DFT results

Ge5Si4C (space group R3m) by r2SCAN meta-GGA -> cell length a 3.794 angstrom, c 46.75 angstrom, ρ_calc 4.167 g/cc, ⟨dNN⟩ 2.276 angstrom, shortest interatomic distance 2.017 angstrom
MgPdNiO4 (space group Imma), iridium incorporated on the palladium sublattice, 1 in 4 by BEEF-vdW -> electronic density of states near the Fermi level (within about 0.4 eV) 0.308 states/eV per atom, spin polarization near the Fermi level 39.47 %, cell spin magnetic moment 6.72 μ_B, highest spin magnetic moment among all atomic sites 1.427 μ_B
Zn3In2Se6 (space group R3), Hg substituting for In (site 2 of 2), 1 in 6 by r2SCAN meta-GGA -> substitutional energy 2.11 eV
SrB2C2 (101) surface (space group I4/mcm), 8.9 Å film by WC -> electron affinity (EA) 3.16 eV